First-principles data

## ZrIr4Zn2Sn (P4/mmm)
r²SCAN results
free-carrier plasma energy without interband screening: 4.16 eV
unscreened plasma energy (minimum over polarisation directions): 3.66 eV
lowest plasmon energy: 18.79 eV
solar absorptance of an opaque sample: 44 %
luminous transmittance T_lum for a 10 nm thin film: 24 %
hyperbolic bandwidth: 0.00 eV

## Mg₆PdAu (I4/mmm)
r²SCAN results
free-carrier plasma energy without interband screening: 6.88 eV
unscreened plasma energy (minimum over polarisation directions): 6.45 eV
lowest plasmon energy: 10.33 eV
plasmonic quality factor −ε_1/ε_2 at 633 nm: 1.3
solar absorptance of an opaque sample: 20 %
luminous transmittance T_lum for a 10 nm thin film: 24 %

## YNiP (P6̄m2)
r²SCAN results
free-carrier plasma energy without interband screening: 3.43 eV
unscreened plasma energy (minimum over polarisation directions): 1.66 eV
lowest plasmon energy: 16.99 eV
plasmonic quality factor −ε_1/ε_2 at 633 nm: 0.11
solar absorptance of an opaque sample: 53 %
luminous transmittance T_lum for a 10 nm thin film: 45 %

## Ac₂IrTe (R3̄m)
r2SCAN+rVV10 results
free-carrier plasma energy without interband screening: 3.73 eV
unscreened plasma energy (minimum over polarisation directions): 3.67 eV
lowest plasmon energy: 11.14 eV
onset of interband transitions: 0.49 eV
solar absorptance of an opaque sample: 62 %
luminous transmittance T_lum for a 10 nm thin film: 43 %

## Pt₃InO₆ (Cmmm)
r²SCAN results
free-carrier plasma energy without interband screening: 2.17 eV
unscreened plasma energy (minimum over polarisation directions): 1.08 eV
solar absorptance of an opaque sample: 69 %
luminous transmittance T_lum for a 10 nm thin film: 48 %
hyperbolic bandwidth: 0.42 eV
mean ε2 over 800–2500 nm (interband only, no Drude term): 0.93

## V₂MoRh (P4/mmm)
r²SCAN results
free-carrier plasma energy without interband screening: 4.30 eV
lowest plasmon energy: 10.96 eV
plasmonic quality factor −ε_1/ε_2 at 633 nm: 0.24
solar absorptance of an opaque sample: 33 %
luminous transmittance T_lum for a 10 nm thin film: 13 %
hyperbolic bandwidth: 0.00 eV

## Cr₄RhIr (F4̄3m)
r²SCAN results
free-carrier plasma energy without interband screening: 3.91 eV
lowest plasmon energy: 12.30 eV
solar absorptance of an opaque sample: 32 %
luminous transmittance T_lum for a 10 nm thin film: 8 %
mean ε2 over 800–2500 nm (interband only, no Drude term): 79

## Sr₂Ru₂GeN (Immm)
r²SCAN results
free-carrier plasma energy without interband screening: 4.26 eV
unscreened plasma energy (minimum over polarisation directions): 0.56 eV
lowest plasmon energy: 14.14 eV
solar absorptance of an opaque sample: 50 %
luminous transmittance T_lum for a 10 nm thin film: 37 %
hyperbolic bandwidth: 0.77 eV

## Sc₂Ir₅InB₂ (P4/mbm)
r²SCAN results
free-carrier plasma energy without interband screening: 1.64 eV
unscreened plasma energy (minimum over polarisation directions): 1.17 eV
lowest plasmon energy: 20.32 eV
solar absorptance of an opaque sample: 49 %
luminous transmittance T_lum for a 10 nm thin film: 19 %
hyperbolic bandwidth: 0.00 eV

## CaMg₄Si₂ (P4₂/mnm)
r²SCAN results
free-carrier plasma energy without interband screening: 3.02 eV
unscreened plasma energy (minimum over polarisation directions): 2.69 eV
lowest plasmon energy: 12.95 eV
solar absorptance of an opaque sample: 46 %
luminous transmittance T_lum for a 10 nm thin film: 18 %
hyperbolic bandwidth: 0.00 eV

## CaOsSi (P4/nmm)
r²SCAN results
free-carrier plasma energy without interband screening: 2.51 eV
unscreened plasma energy (minimum over polarisation directions): 1.19 eV
lowest plasmon energy: 7.12 eV
plasmonic quality factor −ε_1/ε_2 at 633 nm: 0.08
solar absorptance of an opaque sample: 52 %
luminous transmittance T_lum for a 10 nm thin film: 46 %

## TiNbMn (I4mm)
r²SCAN results
free-carrier plasma energy without interband screening: 4.77 eV
unscreened plasma energy (minimum over polarisation directions): 3.94 eV
lowest plasmon energy: 10.57 eV
solar absorptance of an opaque sample: 39 %
luminous transmittance T_lum for a 10 nm thin film: 10 %
hyperbolic bandwidth: 0.00 eV

## Hf₄IrGa₃ (Pmm2)
r²SCAN results
free-carrier plasma energy without interband screening: 3.49 eV
unscreened plasma energy (minimum over polarisation directions): 2.22 eV
lowest plasmon energy: 16.85 eV
plasmonic quality factor −ε_1/ε_2 at 633 nm: 0.14
solar absorptance of an opaque sample: 43 %
luminous transmittance T_lum for a 10 nm thin film: 28 %

## CaYPd2Si4 (Amm2)
r²SCAN results
free-carrier plasma energy without interband screening: 5.00 eV
unscreened plasma energy (minimum over polarisation directions): 3.70 eV
lowest plasmon energy: 16.08 eV
solar absorptance of an opaque sample: 44 %
luminous transmittance T_lum for a 10 nm thin film: 37 %
hyperbolic bandwidth: 0.00 eV

## Ti₅Rh₃ (P4/mmm)
r²SCAN results
free-carrier plasma energy without interband screening: 3.41 eV
unscreened plasma energy (minimum over polarisation directions): 1.75 eV
lowest plasmon energy: 10.19 eV
solar absorptance of an opaque sample: 41 %
luminous transmittance T_lum for a 10 nm thin film: 19 %
hyperbolic bandwidth: 0.00 eV

## Sr₄NiRh₂C₅ (C2/m)
r²SCAN results
free-carrier plasma energy without interband screening: 1.84 eV
unscreened plasma energy (minimum over polarisation directions): 0.65 eV
lowest plasmon energy: 11.30 eV
solar absorptance of an opaque sample: 61 %
luminous transmittance T_lum for a 10 nm thin film: 50 %
hyperbolic bandwidth: 0.30 eV